monoclinic MgAg₂MnO₄ (#10), -0.75% isotropic strain within the (001) plane / HSE06 / theoretical band gap Eg: 1.50 eV
trigonal Mg₄Zn₂STe₅ (#156), constrained to the Mg₄Sn₂STe₅ lattice / HSE03+SOC / theoretical band gap Eg: 0.00 eV